Simulation summary

We ran r2SCAN+rVV10 shifted to the HSE06 gap on LiTlNbCl6 (lithium thallium niobium chloride) in P-31c and found that its n(0) is 1.97, its electronic part of the relative permittivity (ε_el) is 3.89, its index of refraction n for 589 nm light is 1.87, its birefringence in the long-wavelength limit is 0.023, its birefringence (λ = 589 nm) is 0.151 and its absorption threshold for vertical transitions at α = 1 μm⁻¹ is 1.58 eV.

When Cs2AsOF5 in I4mm is calculated with r2SCAN shifted to the HSE06 gap, the n(0) is 1.48, the electronic part of the relative permittivity (ε_el) is 2.20, the index of refraction n for 589 nm light is 1.49, the birefringence in the long-wavelength limit is 0.019, the birefringence (λ = 589 nm) is 0.020 and the Abbe no. is 75.

When RbK3Na2Bi2 in P3m1 is calculated with r2SCAN+rVV10 shifted to the HSE06 gap, the n(0) is 2.84, the electronic part of the relative permittivity (ε_el) is 8.04, the index of refraction n for 589 nm light is 3.68, the birefringence in the long-wavelength limit is 0.177, the birefringence (λ = 589 nm) is 0.456 and the absorption threshold for vertical transitions at α = 1 μm⁻¹ is 0.61 eV.

When As2Ge3Se6 in R-3m is calculated with r2SCAN+rVV10 shifted to the HSE06 gap, the n(0) is 6.37, the electronic part of the relative permittivity (ε_el) is 40.6, the index of refraction n for 589 nm light is 5.61, the birefringence in the long-wavelength limit is 0.670, the birefringence (λ = 589 nm) is 1.431 and the absorption threshold for vertical transitions at α = 1 μm⁻¹ is 0.59 eV.